Calculated properties

TlAlCl2F4 in C2/m, keeping the TlGaCl2F4 lattice
functional: r2SCAN
static dielectric constant ε0: 9.3

CaMgZnWO6 in R3
functional: r2SCAN
static dielectric constant ε0: 22.0

Ga7P2As5 in R3m
functional: PBEsol
remark: doubtful
static dielectric constant ε0: 14.8

Al5PSb4 in Imm2
functional: PBEsol
remark: doubtful
static dielectric constant ε0: 13.1

cesium iridium telluride CsIrTe2 in P6_3/mmc
functional: PBEsol
remark: doubtful
static dielectric constant ε0: 15.2

cesium potassium bismuth oxide CsKBi2O4 in C2
functional: r2SCAN
static dielectric constant ε0: 15.2

InSbO3 in R3m, under 1.5 GPa
functional: PBEsol
static dielectric constant ε0: 10.3

SnZrCl6 in R-3
functional: PBEsol
static dielectric constant ε0: 37.9